Calculated properties

crystal; space group; system; theory; remark; result
NZP-type TlZr₂P₃O₁₂; -; 300 K; DFT-r2SCAN; -; "phonon thermal conductivity 1.5 W/m-K; lattice thermal conductivity κl in the absence of isotopic disorder 1.5 W/m-K; lattice thermal conductivity at a grain size of 100 nm 1.4 W/m-K; thermal diffusivity of the lattice 0.79 mm²/s; anharmonic linewidth/frequency (heat-capacity-weighted, %) 3.4"
MnTl₃K₃Br₈; R3̄m, rhombohedral; -; r2SCAN+SOC; -; "Mn orbital moment for magnetization along the c axis 0.012 Bohr magnetons; local orbital moment on Mn for spin quantisation along the a axis 0.012 Bohr magnetons"
Li4GdOsO6; C2; -; DFT-r2SCAN; -; "size of the Os NMR quadrupolar coupling CQ 57.4 MHz; max. NQR freq. (Os) 32.2 MHz"
Sc2IrAl3; P63/mmc; 193Ir Mössbauer spectrum; DFT-r2SCAN; -; "Mössbauer quadrupole splitting of iridium 0.48 mm/s; Vzz(Ir) 3.13 ×10²¹ V/m²; (Vxx − Vyy)/Vzz at the Ir site 0.00"
Ir₄Ni₂Hf₂B; I4/mmm, tetragonal; Mössbauer hyperfine parameters of 193Ir; DFT-r2SCAN; -; "Mössbauer quadrupole splitting of iridium 2.32 mm/s; Vzz(Ir) 14.3 ×10²¹ V/m²; (Vxx − Vyy)/Vzz at the Ir site 0.58"
2H delafossite InCuO₂; -; Mg at the In position, under the most favorable growth conditions for the defect; r2SCAN with HSE06 band edges; further charges may be stable; formation energy (EF = Eg/2) 0.48 eV
NiAuF; Cmc21; -; DFT-r2SCAN; -; "Vzz(Au) 34.1 ×10²¹ V/m²; (Vxx − Vyy)/Vzz at the Au site 0.45"
SrCu₂B₂O₆; I4̄2m, tetragonal; 300 K; DFT-r2SCAN; -; "phonon thermal conductivity 2.0 W/m-K; lattice thermal conductivity at a grain size of 100 nm 1.9 W/m-K; thermal diffusivity of the lattice 0.88 mm²/s; anharmonic linewidth/frequency (heat-capacity-weighted, %) 4.2"
Pt₄IrV₅; P4/mmm, tetragonal; Mössbauer hyperfine parameters of 193Ir; DFT-r2SCAN; -; "Mössbauer quadrupole splitting of iridium 1.08 mm/s; Vzz(Ir) 7.00 ×10²¹ V/m²; (Vxx − Vyy)/Vzz at the Ir site 0.00"
CoIrGe; Pnma; 193Ir Mössbauer spectrum; DFT-r2SCAN; -; "Mössbauer quadrupole splitting of iridium 1.17 mm/s; Vzz(Ir) 7.57 ×10²¹ V/m²; (Vxx − Vyy)/Vzz at the Ir site 0.09"
TaMnSr₂O₆; P2₁/c, monoclinic; -; r2SCAN+U; -; "theoretical lowest direct bandgap 1.55 eV; theoretical band gap in the presence of spin-orbit coupling 1.28 eV"
PtRhBa₄; P2₁/c, monoclinic; -; DFT-r2SCAN; -; "nearest-neighbour bond length d(Ba–Rh) 3.06 Å; nearest-neighbour bond length d(Ba–Pt) 3.13 Å"
KInSe; Cmcm; -; r2SCAN+rVV10 shifted to the HSE06 gap; -; index of refraction n for 589 nm light 2.13
InCoMg; Pmmm, orthorhombic; -; DFT-r2SCAN; -; "AFM–PM transition temperature TN 1130 K; largest spin-wave velocity 340 km s⁻¹; velocity of the slowest spin waves 240 km s⁻¹"
In₂PdIr; P4/mmm, tetragonal; Mössbauer hyperfine parameters of 193Ir; DFT-r2SCAN; -; "Mössbauer quadrupole splitting of iridium -0.77 mm/s; Vzz(Ir) -4.99 ×10²¹ V/m²; (Vxx − Vyy)/Vzz at the Ir site 0.00"
Sr2MgAu2Zn; Ibam; 197Au Mössbauer spectrum; DFT-r2SCAN; -; "Mössbauer quadrupole splitting of gold 0.67 mm/s; Vzz(Au) 6.24 ×10²¹ V/m²; (Vxx − Vyy)/Vzz at the Au site 0.34"